Calculated properties

At the PBE level, Sn substituting for Ga in InGaPSb in P3m1 (under +2% of biaxial strain in the (0001) plane (on the ordered crystal's own axes), 1 in 9) shows a N(E) within ~0.4 eV of E$_F$ of 0.207 states/eV per atom.
According to PBE0@PBE, the (11$\bar{2}$0) face of ordered InAs$_{0.5}$P$_{0.5}$ in P3m1, no. 156 (6.3 Å film) has an electron affinity (EA) of 3.65 eV.
At the PBEsol level, a neutral N vacancy defect (VN) (site 2 of 2) in Zr$_4$CN$_3$ in P4/mmm, no. 123 (under +2.4% of biaxial strain in the (001) plane, 32-atom cell) shows an average outward relaxation of the first-neighbor shell around the defect of 0.101 Å and a maximum host-atom displacement Δr$_{max}$ of 0.113 Å.
According to PBEsol, AlGaInN$_3$ in P2$_1$, no. 4 has a hole effective mass m$_h$* harmonically averaged over directions of 0.458 mₑ.
At the r²SCAN+rVV10 level, InAgLi$_2$ in F$\bar{4}$3m, no. 216 shows a N(E) within ~0.4 eV of E$_F$ of 0.323 states/eV per atom.
According to LDA, Bi substituting for Ge (site 3 of 9) in SiGe3 in P3m1 (1 in 36) has a calculated E$_{gap}$ (HOMO-LUMO) of 0.000 eV.
According to LDA, a sheet of NbMoS3Se in Cm (1 layer) has a N(E) within ~0.2 eV of E$_F$ of 0.494 states/eV per atom.
At the WC level, B20 chromium monosilicide shows a N(E) within ~0.2 eV of E$_F$ of 1.027 states/eV per atom.
According to PET-OMat-S (machine-learned potential), a neutral N vacancy defect (VN) (next to 3 Al and 1 Sc) in ordered Sc$_{0.5}$Al$_{0.5}$N in P3m1, no. 156 (36-atom cell, from the pure elements) has a formation enthalpy of 3.79 eV.
According to r²SCAN+rVV10, an ultrathin sheet of MoCrW$_2$O$_{12}$ in Cm, no. 8 (1 layer) (remark: doubtful) has an electron affinity (EA) of 6.92 eV.
According to PBEsol, ordered Ge$_{0.5}$Si$_{0.5}$O$_2$ in P2$_1$, no. 4 has an average high-frequency dielectric constant of 2.582 and a polarization-averaged long-wavelength refractive index of 1.607.
According to PBE, the (010) surface of NbSn2 in Fddd (9.9 Å film) has a N(E) within ~0.2 eV of E$_F$ of 0.685 states/eV per atom.